Computed values

Q: What does SCAN give for BaSnZr2O6 [Amm2]?
A: The formation energy is -3.18 eV per atom.

Q: What does PBEsol give for orthorhombic SnCuNiPd [#47]?
A: The formation energy is -0.26 eV per atom.

Task: estimate the WC result for hexagonal GaNiHf4N2 [#187] (remark: doubtful: it includes the strain energy of another functional's geometry).
Answer: formation energy -1.23 eV per atom

Task: estimate the r2SCAN result for rhombohedral InHf2N [#160].
Answer: formation energy -1.17 eV per atom